Crystal  Case  Functional  Remark  Total electron-impact ionization cross section at 12 eV [Å²]  Total electron-impact ionization cross section at 15 eV [Å²]  Total electron-impact ionization cross section at 20 eV [Å²]  Total electron-impact ionization cross section at 30 eV [Å²]  Total electron-impact ionization cross section at 50 eV [Å²]  Total electron-impact ionization cross section at 70 eV [Å²]
gaseous AlCl3(NCMe)  name: (acetonitrile)trichloroaluminium  binary-encounter-Bethe (BEB) theory on Hartree-Fock orbitals with an ωB97M-V threshold  not checked against measurements  0.238  2.35  6.44  12.1  16.8  17.6